DFT results

| Compound | System | Theory | Remark | Energy of the uncleaved crystal above the bulk monoclinic phase (space group P21/c) [meV per cation] |
|---|---|---|---|---|
| a free-standing (011) film of 5 cation layers cut from polar orthorhombic (Pmn21) HfO2 | indexed on a 3.4 × 5.1 × 3.8 Å cell, with 4 H2O taken up on each face per 43 Å² cell, faces named by its polarization as cut | r2SCAN+rVV10 | not checked against measurements | 109.9 |
| Pca2_1 ZrO$_2$ (010) slab in vacuum (4 cation layers) | polar axis along c, 2 H$_2$O adsorbed on each surface per 27 Å² cell | PBEsol on r2SCAN+rVV10 geometries | not checked against measurements | 52.3 |
| a free-standing (100) film of 3 cation layers cut from antipolar orthorhombic (Pbca) Hf0.5Zr0.5O2 | indexed on a 10.0 × 5.2 × 5.1 Å cell, Hf and Zr in alternate planes, bare | r2SCAN on r2SCAN+rVV10 geometries | not checked against measurements | 40.9 |